DFT results

CdMg$_4$ZnO$_6$ in Cm, neutral Cd self-interstitial (Cd$_\text{i}$), pure-element reservoirs, 36-atom supercell / MACE-MPA-0+D3(BJ) (machine-learned potential) / ΔE$_f$: 3.81 eV
Ga8NP7 in R3, neutral Ga-on-P antisite (site 3 of 3), 32-atom cell, from the pure elements / r2SCAN+rVV10 / ΔE$_f$: 1.37 eV
Zr$_2$MoCu in Fm$\bar{3}$m, neutral interstitial H atom (H$_\text{i}$), pure-element reservoirs, 32-atom supercell / r2SCAN+rVV10 / ΔE$_f$: -0.35 eV
La$_2$Rh$_4$ZnGe$_3$ in P$\bar{4}$m2, neutral vacancy on the La sublattice (V$_\text{La}$), pure-element reservoirs, 30-atom supercell / r²SCAN / ΔE$_f$: 4.25 eV
LaTeO4F in C2/m, neutral O vacancy (site 1 of 3), 28-atom cell, from the pure elements / GGA-PBEsol / ΔE$_f$: 0.45 eV
cubic boron nitride, neutral vacancy on the B sublattice (V$_\text{B}$), supercell size: 54 atoms, chemical potential limit: B-rich / SevenNet-l3i5 (machine-learned potential) / ΔE$_f$: 7.58 eV
ScMnPt2 in P4/mmm, neutral Mn-on-Sc antisite, 32-atom cell, from the pure elements / GGA-PBEsol / ΔE$_f$: 2.43 eV
SnMoTe$_4$ in P$\bar{6}$m2, neutral antisite Te on the Sn sublattice (Te$_\text{Sn}$), pure-element reservoirs, 24-atom supercell / MS-PBEl (remark: doubtful: it includes the strain energy of another functional's geometry) / ΔE$_f$: 0.31 eV
VMoNbS$_6$, neutral vacancy on the S sublattice (v$_\text{S}$) (next to 2 Mo and 1 V) in a sheet, pure-element reservoirs, 27-atom supercell / r²SCAN / ΔE$_f$: 2.54 eV
Rh3Zn in I4/mmm, neutral O interstitial, 32-atom cell, Zn-rich / GGA-PBEsol / ΔE$_f$: 1.45 eV
Ti$_2$Ir$_2$CoCuAl$_2$ in P$\bar{4}$m2, neutral antisite Co on the Ir sublattice (Co$_\text{Ir}$) (site 1 of 2), pure-element reservoirs, 32-atom supercell / r²SCAN / ΔE$_f$: 1.17 eV
Ag$_3$ZnAl$_6$ in P$\bar{3}$m1, neutral antisite Al on the Ag sublattice (Al$_\text{Ag}$) (site 2 of 2), pure-element reservoirs, 40-atom supercell / r2SCAN+rVV10 / ΔE$_f$: 0.49 eV
Ti$_2$MoCo$_6$Ni$_3$ in R3m, neutral antisite Mo on the Co sublattice (Mo$_\text{Co}$) (next to 6 Co, 1 Mo, 2 Ni and 3 Ti), pure-element reservoirs, 36-atom supercell / GGA-PBEsol / ΔE$_f$: 1.53 eV
YSc$_4$In$_3$N$_8$ in Pm, neutral vacancy on the Sc sublattice (V$_\text{Sc}$) (site 3 of 4), pure-element reservoirs, 32-atom supercell / r²SCAN / ΔE$_f$: 9.70 eV
ZnGaNO in Pmc21, neutral Ga-on-Zn antisite, 32-atom cell, from the pure elements / r²SCAN / ΔE$_f$: 0.65 eV
MgSn$_2$O$_3$ in Pmmn, neutral vacancy on the O sublattice (V$_\text{O}$) (2-fold site), pure-element reservoirs, 24-atom supercell / rVV10 / ΔE$_f$: 4.97 eV